Calculated properties

Compound & Case & Method & Remark & Result \\
\hline
gas-phase dissociative ionization e⁻ + Sb(NMe2)2 → Sb(NMe2) + NMe2⁺ (rearranged) + 2 e⁻ & - & PBE0-D3(BJ)//ωB97X-D3(BJ) & not checked against measurements; a ground state's spin is unsure & thermochemical threshold at 0 K 7.88 eV \\
gaseous GaCl(NMe3) & name: chloro(trimethylamine)gallium & binary-encounter-Bethe (BEB) theory on G0W0 levels//ωB97X-D3(BJ) & not checked against measurements & σ_ion (total, electron impact, 70 eV) 18.7 Å²; σ_ion (total, electron impact, 100 eV) 18.0 Å²; σ_ion (total, electron impact, 200 eV) 14.3 Å²; σ_ion (total, electron impact, 500 eV) 8.54 Å²; σ_ion (total, electron impact, 1000 eV) 5.26 Å² \\